Calculated properties

PET-OMAD-S+D3(BJ) (machine-learned potential) gives potassium arsenide (K$_{3}$As) (space group P6$_{3}$/mmc, #194) (constrained to the K$_{3}$P lattice) a shear modulus (Hill average) of 10.24 GPa, a Young's modulus (Hill average) of 26.28 GPa, an elastic constant C11 of 38.82 GPa, an elastic constant C12 of 16.94 GPa, an elastic constant C13 of 6.37 GPa and an elastic constant C33 of 45.17 GPa.
HSE06@PBE gives Al$_{4}$TeSe$_{2}$S (space group P3m1, #156) a calculated band gap of 1.20 eV.
PET-OMat-S (machine-learned potential) gives a two-dimensional structure of zirconium titanium telluride (ZrTiTe$_{4}$) (-1.5% in-plane biaxial strain) an energy relative to the unstrained cell of 3.323 meV/atom and a mean in-plane stress, positive in tension of -0.842 N/m.
GW (G0W0@PBE) gives fluorite-type MgF$_{2}$ a calculated band gap of 9.89 eV. Experimentally, MgF2 (P42/mnm) has a band gap of 12.0 eV.
PBE+D3(BJ) gives Cd$_{2}$SeTe (space group R3m, #160) (biaxially strained by +2% in the (0001) plane) a volume of 32.7 Å³/atom.
MACE-MPA-0 (machine-learned potential) gives Ga$_{3}$InAl$_{2}$N$_{3}$Sb$_{3}$ (space group P31m, #157) a lowest optical phonon at the zone centre (negative if imaginary) of -38.80 cm⁻¹.
DFT-PBEsol predicts that B1 ScS (remark: without LO-TO splitting) has a highest zone-center phonon of 325 cm-1.
DFT-PBEsol gives intermetallic CuZr (space group Pm-3m, #221) a formation energy of -0.12 eV/atom.